Computed values

MACE-MPA-0 (machine-learned potential) predicts that Ag2UO4 (I4/mmm) has a formation energy of -1.84 eV/atom.
HSE06+D3(BJ) gives H$_2$Cl$_3$ (Fdd2, orthorhombic) (remark: doubtful: it relaxed to a cell whose proportions differ from the given one's by over 8%) a formation energy of 0.12 eV/atom.
r²SCAN+D3(BJ)-ATM gives Pd2AgZn (P4/mmm) a formation energy of -0.38 eV/atom.
In the lab, AgGaS2 (I-42d) shows a formation enthalpy of -302.8 kJ/mol (298 K, EMF). DFT-r2SCAN gives AgGaS2 (Cc) a formation energy of -0.64 eV/atom.
optPBE-vdW predicts that wolframite-type gallium niobate has a formation energy of -2.55 eV/atom.
DFT-PBEsol gives Cd2ScZn (F-43m) a formation energy of -0.24 eV/atom.
DFT-PBEsol predicts that HfZrTa$_2$N$_4$ (Pmm2, orthorhombic) has a formation energy of -1.56 eV/atom.
r²SCAN+D3(BJ) predicts that CsTiO$_6$Cl (P312, trigonal) has a formation energy of -1.08 eV/atom.
DFT-HSE06 gives ZrMo$_2$CN$_2$ (I4mm, tetragonal) (remark: doubtful: it includes the strain energy of another functional's geometry) a formation energy of -0.55 eV/atom.
PET-OMAD-S (machine-learned potential) predicts that Ga$_2$Zn (C2/m, monoclinic) has a formation energy of 0.03 eV/atom.
DFT-HSE06 predicts that LaAuS2 (Pmma) has a formation energy of -1.47 eV/atom.
DFT (LDA) predicts that W$_3$Se$_4$Te$_2$ (P$\bar{3}$m1, trigonal) has a formation energy of -0.19 eV/atom.